[r2SCAN] amorphous InGaZnO4 cooled from the melt at 270 K/ps, O atom (bonded to 2 In and 1 Ga; 3.44 Å from the defect) at an O vacancy (charge 0; the missing O was bonded to 2 In and 1 Ga; nearest metals In at 1.7 Å, In at 2.1 Å, Ga at 2.4 Å, Ga at 3.1 Å and Ga at 3.4 Å) (remark: not checked against measurements; a learned potential made the glass; the structure isn't a minimum in HSE06; with the core hole its sign may differ): initial-state O 1s binding-energy shift (relative to its element's mean in the defect-free film) = 0.07 eV, initial-state O 1s binding-energy shift (relative to the same atom without the defect) = -0.39 eV
[HISS] Si dangling bond with two Si and one O back bonds near the interface of Si(001) with a HfO2/SiO2 stack, 0.6 Å into the Si from interface 1, the upper (001) face of Si against SiO2 (remark: one site in one model; the same calculation in HSE06 failed its lab check): effective correlation energy U (charge 0) = 1.19 eV